Calculated properties

## substrate-free Hf0.5Zr0.5O2 film 12 cation layers thick, cut parallel to the (110) plane of the tetragonal P42/nmc crystal, indexed on a 3.6 × 3.6 × 5.2 Å cell, Hf and Zr in alternate planes, bare
r2SCAN+rVV10 results
remark: not checked against measurements; it may have no barrier to the lower form; only metastable
effective coordination number in cation layer 1 (counted from the surface, mean of both faces): 4.8
effective coordination number in cation layer 2 (counted from the surface, mean of both faces): 6.2
effective coordination number in cation layer 3 (counted from the surface, mean of both faces): 6.6
effective coordination number in cation layer 4 (counted from the surface, mean of both faces): 6.6
effective coordination number in cation layer 5 (counted from the surface, mean of both faces): 6.8
effective coordination number in cation layer 6 (counted from the surface, mean of both faces): 6.6